gaseous SnH3F⁺ (doublet, rearranged, cation of: fluorotrihydridotin) was studied in ωB97X-D3(BJ), where its shortest Sn-H distance equals 1.706 Å and its Sn-F distance equals 2.332 Å.

gaseous SnH3(NHtBu) was studied in PBE0-D3(BJ), where its shortest Sn-H distance (centre to ligand) equals 1.708 Å, its longest Sn-H distance (centre to ligand) equals 1.719 Å, its Sn-N distance (centre to ligand) equals 2.032 Å, its intrinsic atomic orbital charge on the central Sn equals 0.81 e and its Bader charge on the central Sn equals 1.59 e.

Within ωB97X-D3(BJ), gaseous SnH3(NEt2)⁻ (doublet, anion of: (diethylamido)trihydridotin) (remark: the ion is at best metastable) is found to have a shortest Sn-H distance (center to ligand) of 1.753 Å, a longest Sn-H distance (center to ligand) of 1.859 Å, a Sn-N distance of 2.273 Å, a smallest H-Sn-H angle of 95 degrees, a largest H-Sn-H angle of 103 degrees and a smallest H-Sn-N angle of 89 degrees.

Within ωB97X-D3(BJ), gaseous SnH3Br⁻ (doublet, anion of: bromotrihydridotin) is found to have a shortest Sn-H distance (center to ligand) of 1.737 Å, a longest Sn-H distance (center to ligand) of 1.804 Å, a Sn-Br distance of 2.869 Å, a smallest Br-Sn-H angle of 95 degrees, a largest Br-Sn-H angle of 156 degrees and a smallest H-Sn-H angle of 100 degrees.

Within ωB97X-D3(BJ), gaseous SnH3(NiPr2)⁻ (doublet, anion of: (diisopropylamido)trihydridotin) (remark: the ion is at best metastable) is found to have a shortest Sn-H distance (center to ligand) of 1.751 Å, a longest Sn-H distance (center to ligand) of 1.877 Å, a Sn-N distance of 2.299 Å, a smallest H-Sn-H angle of 95 degrees, a largest H-Sn-H angle of 102 degrees and a smallest H-Sn-N angle of 92 degrees.

gaseous SnH3(NHMe)⁻ (doublet, anion of: trihydrido(methylamido)tin) was studied in ωB97X-D3(BJ) (remark: the ion is at best metastable), where its shortest Sn-H distance (center to ligand) equals 1.755 Å, its longest Sn-H distance (center to ligand) equals 1.860 Å, its Sn-N distance equals 2.232 Å, its smallest H-Sn-H angle equals 95 degrees, its largest H-Sn-H angle equals 104 degrees and its smallest H-Sn-N angle equals 91 degrees.

gaseous SnH3(NiPr2) (name: (diisopropylamido)trihydridotin) was studied in ωB97X-D3(BJ), where its shortest Sn-H distance (center to ligand) equals 1.702 Å, its longest Sn-H distance (center to ligand) equals 1.713 Å, its Sn-N distance equals 2.022 Å, its smallest H-Sn-H angle equals 109 degrees, its largest H-Sn-H angle equals 110 degrees and its smallest H-Sn-N angle equals 108 degrees.

Within ωB97X-D3(BJ), gaseous SnH3(NHMe) (name: trihydrido(methylamido)tin) is found to have a shortest Sn-H distance (center to ligand) of 1.701 Å, a longest Sn-H distance (center to ligand) of 1.712 Å, a Sn-N distance of 2.021 Å, a smallest H-Sn-H angle of 109 degrees, a largest H-Sn-H angle of 112 degrees and a smallest H-Sn-N angle of 106 degrees.